DFT results

Crystal; Symmetry; Theory; Remark; Mean electron mass [m_e]
MgInAlO4; R3m; TASK; -; 0.39
SrCaCdTeO6; Cm; r2SCAN+D3(BJ)-ATM; -; 0.39
LaGa6AlN8; P-42m; r2SCAN; -; 0.21
SrZrF6; Fm-3m; TASK; doubtful; 4.94
HgZn2SeTe2; P3m1; HSE06; -; 0.07
InGa2Te2Se; Cm; rVV10; -; 0.13
LiAuAs2; C2/m; r2SCAN+rVV10; doubtful: the gap is so narrow that the bands may be inverted; 0.24
Ag3H2F; I4/mmm; PBEsol; -; 0.13
RbYO2; P6_3/mmc; r2SCAN; -; 0.63
LiAg2NbS4; P-42m; optB88-vdW; -; 1.31
MgTl2ZnF6; Fm-3m; r2SCAN; -; 0.47
MgLa2ZrO6; R-3; SCAN; -; 1.95
TiSn2S3Se3; P3m1; SCAN; -; 0.88
Hf2SnS4Se2; Cm; r2SCAN; doubtful; 0.67
Ag2GeS2Se; Cmc21; v2-sregTM; -; 0.13
Cs2PtCl2Br2; Pmm2; PBEsol; doubtful; 0.96
Ra3SrO4; Cmmm; mBJ; -; 0.59
Ag2ZnSiSe2S2; Pc; PBEsol; -; 0.14
NaLa2TaS6; R3; r2SCAN; doubtful; 1.82
P4SeS; P-1; vdW-DF3-opt2; doubtful: the gap is so narrow that the bands may be inverted; 0.32
Ba2Ca3Bi2O2; P-4m2; r2SCAN; -; 0.21
GeHfO3; P2_1/m; MN15-L; -; 0.89
FrAuS; Cmcm; r2SCAN; -; 0.29
PbHg3S4; I-42m; PBEsol; doubtful; 0.29